We ran HSE06 on tetragonal ZrCo2Ni4 (101) in No. 139 (3.7 Å thin film) and found that its net spin moment is 0.94 Bohr magnetons per atom.

When the Se(P) defect (site 2 of 2) in orthorhombic MgP2 in No. 33 (1 of 16 replaced) is calculated with LDA, the calculated largest energy gap near the Fermi level is 0.551 eV and the calculated HOMO-LUMO gap is 0.000 eV.

When orthorhombic BaSnS3 (001) in No. 62 (14.5 Å thin film) is calculated with r²SCAN, the electron affinity is 3.65 eV.

When orthorhombic MgZn2S3 (010) in No. 44 (17.4 Å thin film) is calculated with LAK (remark: doubtful: it includes the strain energy of another functional's geometry), the surface energy σ is 0.58 J/m^2.